Computed values

Q: What does r2SCAN give for an O atom (bonded to 2 Ga and 1 Zn; 3.17 Å from the defect) at interstitial H (charge +1; as a hydroxyl; nearest metals Ga at 2.4 Å, Ga at 2.5 Å, Ga at 2.5 Å, Zn at 3.0 Å and Ga at 3.1 Å) in amorphous gallium-zinc oxide (5:1 Ga:Zn) (remark: not checked against measurements; a learned potential made the glass; without the cell's charged background, about 0.2 eV higher per unit of positive charge; with the core hole its sign may differ)?
A: The O 1s BE shift (initial state only) vs. mean O BE of the defect-free film is -0.14 eV and the initial-state O 1s core-level shift (CLS) from the same atom's binding energy in the pristine structure is 0.08 eV.

Q: What does HSE06 give for N substituting for O complexed with Al substituting for Si in low quartz (SiO2) (energetically preferred configuration in each charge state) (remark: depends on the cell's size; not checked against measurements)?
A: The trace of the relaxation volume tensor for q = +1, EF at the VBM is -10.6 Å3 and the relaxation volume for q = +1, EF at the CBM is 6.2 Å3.

Task: estimate the r2SCAN-D4/SMD//B3LYP-D4 result for water attack on the Ge-H bond of the GeH2(SiH3)-H cluster (model for SiGe), aided by H3PO4, in aqueous solution (reactants plus 3 explicit H2O, etchant conc. 1 M, direct non-adduct route) (remark: this method missed its lab check).
Answer: ΔG of the reactant complex vs. separated reactants (25 °C) 28.1 kJ mol⁻¹, free energy barrier measured from the isolated reactants at 25 °C for forming Ge–O and breaking Ge–H with 2 H transfers 140.7 kJ mol⁻¹ and ΔG of the product complex vs. separated reactants (25 °C) 29.2 kJ mol⁻¹

Task: estimate the r2SCAN on HSE06 geometries result for H in an interstitial position complexed with Ga substituting for Al in wurtzite AlN (charge 0, spin 1/2, about Cs symmetry, nucleus: Al with 4 N at 1.88 to 1.90 Å, 3.97 Å from the atom with the most spin, mean of 2 alike) (remark: this charge is never the stable one).
Answer: ²⁷Al nuclear quadrupole coupling constant (NQCC) 1.76 MHz and site spin magnetisation (Voronoi-cell integration) 0.011 electrons

Q: What does LAK ΔSCF on r2SCAN geometries give for an O atom (neighbours Ga at 1.81 Å (which has 4 O), Ga at 1.85 Å (3 O), In at 2.24 Å (6 O); 3.26 Å from the defect) at an O vacancy (charge 0; the missing O was bonded to 1 In and 2 Ga; nearest metals Ga at 1.7 Å, Ga at 1.8 Å, In at 2.6 Å, In at 3.2 Å and Zn at 3.5 Å) in a-In–Ga–Zn–O with cation ratio In:Ga:Zn = 2:3:1 (remark: not checked against measurements; a learned potential made the glass)?
A: The core-electron binding energy shift ΔCEBE of O 1s from the O mean in the defect-free film is -0.25 eV.

Q: What does r2SCAN molecular dynamics give for the recoil ejection of SiO2 from the surface of Si0.5Ge0.5(100)-(2×1) with one H on each dimer atom, then O added at 3.3 per nm² (Si at z_top − 2.69 Å (z_top = highest atom), SiO2 kicked as one unit along the outward normal with its shared ligands, bonded to the surface via 1 Si-Ge, 1 Si-O and 2 O-Si, A = 1.22 nm², T = 0 K) (remark: not checked against measurements; it passes close to another atom; a weaker kick sends it skimming sideways, and might free it in the end; the threshold for a recoil of one of its atoms alone could be quite different)?
A: The threshold recoil energy at which the Si leaves as SiO is 15.5 eV.

Q: What does r2SCAN give for hexagonal VSi2 (P6222, hexagonal) (C40 phase, pure shear stress on the (11-21) plane in the [-12-1-3] direction)?
A: The shear stress (true) at 1.4% applied shear strain is 2.22 GPa, the shear stress (true) at 3.5% applied shear strain is 5.52 GPa, the shear stress (true) at 7% applied shear strain is 10.8 GPa, the shear stress (true) at 10.5% applied shear strain is 15.5 GPa, the shear stress (true) at 14% applied shear strain is 19.4 GPa and the shear stress (true) at 17.5% applied shear strain is 22.1 GPa.

Task: estimate the r2SCAN on r2SCAN+rVV10 geometries result for a vacuum-separated Hf0.5Zr0.5O2 (101) slab containing 8 cation planes and constructed from the non-centrosymmetric orthorhombic structure (space group Pca2_1) ([001] polar axis, layer-by-layer Hf/Zr ordering, peroxide-type O adsorption on both faces (1 added O per face per 37 Å²)) (remark: not checked against measurements; includes the effect of the field from its faces' net charge; the bare film is only metastable; it may have no barrier to the lower form; only metastable).
Answer: energy of the peroxide-bearing film minus that of the bare film and the O2 consumed, per added O -0.293 eV

Task: estimate the r2SCAN+rVV10 result for RuCp2 adsorbed on bare tetragonal SrTiO3(001), SrO-ended (molecular adsorption, coverage 0.83 nm⁻²) (remark: the real surface's reconstruction is left out).
Answer: min. d(Ru–Sr), adsorbate Ru to surface Sr 3.90 Å, largest change in Ru-C bond length on adsorption 0.019 Å and largest change in C-H bond length on adsorption 0.012 Å

Q: What does HSE06 + one-dimensional multiphonon theory give for F substituting for O in α-quartz GeO2 (P3121, trigonal) (net spin moment: 1 μB for charge 0, 0 μB for charge -1, metastable defect configuration for charge 0) (remark: one charge is never the lowest (negative U); it has rearranged away from the named sites; one vibration describes it poorly; near or past the s-wave limit, so it only shows fast capture; such values missed their lab check badly, and real capture can be far faster)?
A: The direct non-radiative multiphonon capture cross-section for electrons at 450 K, defect initially in charge state 0 is 5.2e-14 cm².

Q: What does DD-PBE0 on HSE06 geometries give for an In vacancy complexed with Mo substituting for In in cubic In2O3 (charge +1, spin 1/2, on the In site with 6 O at a mean 2.18 Å and the In site with 6 O at a mean 2.19 Å, about C1 symmetry, nucleus: In with 6 O at 2.13 to 2.22 Å, 4.16 Å from the atom with the most spin) (remark: this charge is never the stable one; the isotropic part lacks core polarization)?
A: The A_iso(¹¹⁵In) is -17.7 MHz and the anisotropic ¹¹⁵In hyperfine interaction constant b (A∥ = a + 2b) is 0.76 MHz.

Q: What does r2SCAN+rVV10 give for the etch step (*F)(*PH)GaF2 → the surface without it + GaF3(g) (GaF3 leaving; once the site has reacted with 3 HF) on clean (110) surface of GaP (1.25 nm² surface cell) (remark: not checked against measurements; it's only for a move to another site)?
A: The reaction energy to the adsorbed products, before desorption is 0.06 eV.